First-principles data

At the HSE06 hybrid DFT level, niobium impurity on the Ti site at the C49 TiSi2(010)/Si0.5Ge0.5(001) interface (1.62×10¹⁴ per cm²) (remark: an idealized interface; the same calculation in r2SCAN failed its lab check) shows a segregation energy (from the interior of C49-TiSi2) of -0.31 eV and a shift of the electron barrier (doped less clean) of 0.04 eV.
According to dielectric-dependent PBE0, the Sc0.8Ca0.2O1.4/In2AsP heterojunction (remark: a learned potential made the glass; this method failed its lab check) has a computed insulator gap of 5.871 eV.